Calculated properties

bare Cu(111) surface, surface Cu atom (bonded to 9 Cu, and to Ru of the adsorbate; 0.2 Å below the adsorbate-free surface's top heavy atom) beside the adsorbed product of the step RuCp2 → Ru(C5H5)* + C5H5*, adsorbate coverage of 1.14 per nm² by r²SCAN+rVV10 (remark: the product may have lower forms) => d_min(Cu–Cu) 2.38 angstrom, largest bonded Cu–Cu distance 2.66 angstrom, bond length between surface Cu and adsorbate Ru 2.35 angstrom